Calculated properties

| compound | system | functional | remark | Zn 2p core-level binding energy shift relative to the Zn average in the defect-free film [eV] |
|---|---|---|---|---|
| amorphous Ga-Zn oxide (Ga:Zn = 1:5) | Zn atom (with a share of the trapped electrons; neighbours O at 1.92 and 2.05 Å; nearest metal Zn at 2.41 Å; 1.84 Å from the defect) at an O vacancy holding one H (charge -1; as H on metal; the missing O was bonded to 4 Zn; nearest metals Zn at 1.6 Å, Zn at 1.8 Å, Zn at 1.8 Å, Zn at 2.5 Å and Zn at 3.4 Å) | HSE06 ΔSCF on r2SCAN geometries | not checked against measurements; a learned potential made the glass; metals trap two of the electrons, and in HSE06 such forms are almost never as stable as charge +1; without the cell's charged background, about 0.2 eV higher per unit of positive charge | 0.12 |